{"compound": "wurtzite AlN", "system": "S-Ca pair (SN–CaAl), charge +1, spin 1/2, about Cs symmetry, nucleus: Al with 4 N at 1.87 to 1.90 Å, 4.51 Å from the atom with the most spin, mean of 2 alike", "method": "HSE06", "remark": "the isotropic part lacks core polarization", "principal ²⁷Al hyperfine value (smallest in size) [MHz]": 0.12, "principal ²⁷Al hyperfine value (middle in size) [MHz]": 0.17, "principal ²⁷Al hyperfine value (largest in size) [MHz]": 5.28}
{"compound": "zinc-blende GaAs", "system": "Si-O pair (SiAs–OAs), charge -1, spin 1/2, about C1 symmetry, nucleus: As with 4 Ga at 2.44 to 2.47 Å, 2.47 Å from the atom with the most spin", "method": "r2SCAN on HSE06 geometries", "remark": "this charge is never the stable one; the isotropic part lacks core polarization; in a test radical the isotropic part was over 25% off the all-electron value", "isotropic ⁷⁵As hyperfine coupling a [MHz]": 108, "axial ⁷⁵As hyperfine coupling b (A∥ = a + 2b) [MHz]": 14.9}
{"compound": "amorphous In-Ga-O with In:Ga = 1:1", "system": "Ga atom (neighbours O at 1.84, 1.85, 1.90 and 2.11 Å; H at 1.76 Å; nearest metal Ga at 2.88 Å; 1.76 Å from the defect) at interstitial H (charge -1; as H on metal; nearest metals Ga at 1.8 Å, In at 1.9 Å, In at 3.0 Å, In at 3.6 Å and In at 3.7 Å)", "method": "HSE06 ΔSCF on r2SCAN geometries", "remark": "not checked against measurements; a learned potential made the glass; usually not the lowest form at this charge; includes a lasting rearrangement of the glass; without the cell's charged background, about 0.2 eV higher per unit of positive charge", "core-level Ga 2p binding-energy shift (relative to its element's mean in the defect-free film) [eV]": 0.16}
{"compound": "the gas-phase dissociative electron attachment e⁻ + VH(vinyl)3 → V(vinyl)3 + H⁻", "method": "r2SCAN-D4//ωB97X-D3(BJ)", "remark": "not checked against measurements", "thermochemical threshold energy at 0 K [eV]": 1.42}
{"compound": "zinc-blende CdS", "space_group": "F-43m", "system": "K on Cd's site", "method": "r²SCAN", "distance from the K atom to its nearest neighbour, S (charge +1) [Å]": 2.86, "displacement of the K atom from the lattice site (charge +1) [Å]": 1.57, "distance from the K atom to its nearest neighbour, S (charge 0) [Å]": 2.87, "displacement of the K atom from the lattice site (charge 0) [Å]": 1.00}
{"compound": "rutile MgF2", "space_group": "P42/mnm, tetragonal", "system": "Be on the Mg site (BeMg), with the pure elements as reservoirs", "method": "rev-vdW-DF2 with HSE06 band edges", "remark": "not checked against measurements", "formation energy with Fermi level in mid gap [eV]": 1.99, "most stable charge with Fermi level in mid gap [e]": 0.00}
{"compound": "[Cr(C2O4)(OH)(H2O)3] (solvent: water)", "system": "octahedral, quartet, ligand bound by 2 carboxyl O; ligand, in any protonation state: oxalate", "method": "ωB97M-V/SMD//B3LYP-D4 with 12 explicit outer waters", "total intrinsic atomic orbital charge on the outer waters [e]": 0.14}
{"compound": "Al2O3 on GaN(0001)", "system": "O atom (bonded to 2 Al at 1.80 to 1.87 Å and 1 Ga at 1.84 Å; 2.9 Å from the defect's centre; 0.7 Å into the amorphous Al2O3 from the interface at the Ga face (0001) of GaN) at an O vacancy with added 2 H (charge 0; 0.7 Å into the amorphous Al2O3 from the interface at the Ga face (0001) of GaN) in a stack", "method": "PBEsol ΔSCF on HSE06 geometries", "remark": "atoms' shifts narrowly missed their lab check; one small model of the interface; the glass has partly ordered", "core-level O 1s binding-energy shift (relative to the same atom without the defect) [eV]": 0.06, "initial-state part of the O 1s shift (relative to the same atom without the defect) [eV]": 0.08, "final-state (screening) part of the O 1s shift (relative to the same atom without the defect) [eV]": -0.02}
{"compound": "amorphous Ga2O3 (a-Ga2O3)", "system": "O atom (bonded to 3 Ga; 2.76 Å from the defect) at an O vacancy (charge +2; the missing O was bonded to 3 Ga; nearest metals Ga at 2.2 Å, Ga at 2.5 Å, Ga at 2.5 Å, Ga at 3.0 Å and Ga at 3.6 Å)", "method": "r²SCAN", "remark": "such values missed their lab check; a learned potential made the glass; the sign means little, as η is near 1", "quadrupole coupling C_Q of ¹⁷O [MHz]": -5.60, "field-gradient asymmetry η": 0.99}
{"compound": "single Ni impurity in porous organosilicate glass (SiCOH) with methyl groups numbering two-thirds of the Si atoms", "system": "charge 0, mean over cells' lowest sites", "method": "r2SCAN+rVV10 on r2SCAN geometries", "remark": "not checked against measurements; the glass is a bond-switching model", "solution energy (against bulk Ni) [eV]": 3.00, "solution energy (against a free Ni atom) [eV]": -1.84}
{"compound": "otherwise H-covered 4H-SiC(0001) with bilayer steps", "system": "reaction CH3Cl(g) → CH3* + Cl* (dissociative adsorption) at two neighbouring atoms of a step's edge (bare C and bare C), 2.62 nm² cell", "method": "transition-state theory on r2SCAN+rVV10", "remark": "this method missed its lab check on barriers; a higher saddle may lie on the way; a spin crossing wasn't calculated", "log10 of the rate of crossing the barrier in s⁻¹ (from the gas at 1 Torr, per free site, 1100 °C)": -1.3, "log10 of the rate of crossing the barrier in s⁻¹ (from the gas at 1 Torr, per free site, 1350 °C)": -0.5, "log10 of the rate of crossing the barrier in s⁻¹ (from the gas at 1 Torr, per free site, 1600 °C)": 0.0}
{"compound": "amorphous HfO2 with an unpassivated surface", "system": "etch step *HfBr3 + HBr(g) → *HfBr3-Br + H (on 1 O), where Br is shared with Hf and Hf (HBr splitting its H-Br bond; once the site has reacted with 3 HBr), 1.19 nm² cell", "method": "HSE06-D3(BJ)//r2SCAN+rVV10", "remark": "not checked against measurements; one patch of a glass that a learned potential made", "adsorption energy before reaction (negative if bound) [eV]": -0.35}
{"compound": "thermal Ru ALD cycle Ru(EtCp)2/purge/O3/purge/H2/purge on Ru(10-11)", "system": "doses: 10 Pa for 2 s then 100 Pa for 10 s then 100 Pa for 10 s, with 5 s purges", "method": "a mean-field microkinetic model on rev-vdW-DF2 (worse than guessing on published processes)", "remark": "this model missed its lab check; the model has no sink for the precursor's carbon, so any that stays limits growth; saturation is unsure, as dense layers rebuild the surface; no growth of Ru; that may be false, as this functional puts deposition too far uphill", "net Ru growth per cycle (100 °C) [atoms/nm²]": 0.00}
{"compound": "HfZrO4", "space_group": "Pc, monoclinic", "system": "H-C pair (H_{i}–C_{O}), on the O site with 2 Hf + 2 Zr neighbours at a mean 2.19 Å, net spin 1 μB at charge -2 and 0 μB at charge -3, in a metastable form at charge -2", "method": "DD-r2SCAN", "remark": "one charge is never the lowest (negative U); such values missed their lab check", "relaxation energy (charge -2, from the geometry of charge -3) [eV]": 0.98, "Huang Rhys factor (charge -2, from the geometry of charge -3)": 25, "effective phonon energy (charge -2, along the -2/-3 configuration coordinate) [meV]": 32, "relaxation energy (charge -3, from the geometry of charge -2) [eV]": 1.01, "Huang Rhys factor (charge -3, from the geometry of charge -2)": 25, "effective phonon energy (charge -3, along the -2/-3 configuration coordinate) [meV]": 33}
{"compound": "zircon-type HfSiO4", "system": "Mn on the Hf site (MnHf), charge +1, spin 2, about Cs symmetry, nucleus: Si with 4 O at 1.59 to 1.64 Å, 2.64 Å from the atom with the most spin", "method": "DD-PBE0 on HSE06 geometries", "remark": "the ground state is unsure", "net spin on the atom (in its Voronoi cell) [electrons]": 0.004}
{"compound": "MoP", "space_group": "P-6m2, hexagonal", "system": "vacancy-mediated migration of Cr, on Mo's site, paired with a vacancy of Mo", "method": "RPBE on r2SCAN geometries", "magnetic moment of Cr (at the transition state) [μB]": 0}
{"compound": "the gas-phase silylation HfF4 + Si2Cl6 → Hf(SiCl3)F3 + SiCl3F", "method": "PBE0-D3(BJ) on a saddle from the learned potential OrbMol-v2", "remark": "not checked against measurements; DFT didn't confirm this saddle", "transition-state electronic energy relative to the separated reactants (singlet path) [kJ/mol]": 133.5}
{"compound": "substitutional F at the O site in a-InGaZnO with In:Ga:Zn = 4:1:1", "method": "HSE06", "remark": "a learned potential made the glass; not checked against measurements; a lower hop is often missed; one hop doesn't show how mobile it is", "standard deviation over sites of the lowest single-hop barrier (charge +1, F moves to another place) [eV]": 0.55}
{"compound": "Co diffusion in Rh (bulk)", "method": "r²SCAN", "remark": "this method missed its lab check", "migration barrier of the pair of substitutional Co and a vacancy on Rh sites [eV]": 1.65}
{"compound": "a shorted capacitor of wurtzite Al0.86Sc0.14N (0001) between W-ended WN(0001) electrodes", "system": "8 cation planes thick, ordered alloy with zigzag chains of the rarer cation, NiAs-type WN strained to fit the film, abrupt single-domain model", "method": "PBEsol with a finer k-mesh on r2SCAN+rVV10 geometries", "remark": "the same calculation in r2SCAN+rVV10 missed its lab check; includes any change in the interface's bonding", "change in the electron barrier on polarization switching (pointing away from the electrode minus toward it) [eV]": -0.70}
{"compound": "α-cristobalite SiO2(101) with a single-silanol density of 4.9 nm⁻²", "system": "band of the O-H stretch of OH bonded to Ru and Si (one mode per cell) at the reacting site before the step O-Ru(C5H5)* + HCOOH → O-Ru(O2CH)* + CpH (earlier: RuCp2 binds at O-H and loses Cp as CpH), 1.6 nm² cell", "method": "PBEsol", "remark": "such values missed their lab check in r2SCAN+rVV10", "harmonic wavenumber [cm-1]": 3694}
{"compound": "adlayer of dmbd on Al/Ru-terminated RuAl(110)", "system": "1.01 nm² cell, dmbd: 2,3-dimethylbutadiene", "method": "RPBE//rev-vdW-DF2", "remark": "not checked against measurements", "mean adsorption energy per adsorbate (negative if bound) (1.0 per nm²) [eV]": -0.76, "mean adsorption energy per adsorbate (negative if bound) (2.0 per nm²) [eV]": -0.20, "mean adsorption energy per adsorbate (negative if bound) (3.0 per nm²) [eV]": 0.50}
{"compound": "HCN adsorbed on Al/Cu-terminated θ-CuAl2(101)", "method": "detailed balance with unit sticking on r2SCAN+rVV10//rev-vdW-DF2", "remark": "the same calculation in rev-vdW-DF2 missed its lab check on binding energies", "log10 of the desorption rate constant in s⁻¹ (200 °C)": 1.0, "log10 of the desorption rate constant in s⁻¹ (300 °C)": 3.8, "log10 of the desorption rate constant in s⁻¹ (400 °C)": 5.7}
{"compound": "single F atom inserted into amorphous WSi2", "system": "mean over cells, at the most stable site", "method": "r²SCAN", "remark": "a most stable site has a host atom moved to another place, and a lower one may have been missed; a learned potential made the glass", "coordination number of F": 1}